Computed values

NbZn3Pt4 [I4/mmm] / GGA-PBEsol / electronic density of states near the Fermi level (within about 0.4 eV): 0.639 states/eV per atom / G_VRH: 63.03 GPa / E_Hill: 172.1 GPa / Γ-point frequency of the computational cell's topmost phonon branch: 226.3 cm⁻¹ / mixing energy relative to NbPt and ZnPt in the P4/mmm structure: 153.9 meV per atom / Poisson's ratio (Voigt–Reuss–Hill average): 0.365
HfZrTa2V4Ge4 [I4mm] / HISS / electronic density of states near the Fermi level (within about 0.4 eV): 0.303 states/eV per atom